DFT results

crystal; symmetry; system; functional; remark; isotropic hyperfine coupling constant of ¹⁷⁷Hf [MHz]; dipolar ¹⁷⁷Hf hyperfine coupling constant T (A∥ = a_iso + 2T) [MHz]
monoclinic HfO2; P21/c; Na on Hf's site, charge -2, spin 1/2, about C1 symmetry, nucleus: Hf with 7 O at 2.03 to 2.31 Å, 2.04 Å from the atom with the most spin; r2SCAN on HSE06 geometries; "this charge is never the stable one; the isotropic part lacks core polarization"; -22.2; 1.10